Simulation summary

MgCa₅S₆ (C2/m, #12), (010) surface plane, thickness t = 17.7 Å / HSE / electron affinity: 1.58 eV
BaMnP2Se8 (P-3), (10-10) surface, 5.3 Å film / HISS (remark: doubtful) / electron affinity: 5.71 eV
NaKTeBr₆ (P312, #149), (11-20) surface plane, thickness t = 7.3 Å / HISS / electron affinity: 4.18 eV
CuRbO₂ (Cmcm, #63), (100) surface plane, thickness t = 9.7 Å / GGA-PBEsol / electron affinity: 2.99 eV
MgCaSrAsSb (Cmc2₁, #36), (100) surface plane, thickness t = 9.0 Å / DFT-LDA / electron affinity: 3.34 eV
magnesium carbodiimide (I-42d, #122), (110) surface plane, thickness t = 9.5 Å / GGA-PBEsol (remark: doubtful: the cells may differ in a second way, such as a distortion that only some of them made, so their differences needn't come from the stated change) / electron affinity: 2.29 eV
PtHf₂S₃Se₃, neutral V_S (site 2 of 3) in a sheet, 27-atom supercell / r²SCAN / electron affinity: 5.57 eV
InMnGaF6 (P312), (11-20) surface, 10.9 Å film / GGA-PBEsol / electron affinity: 3.17 eV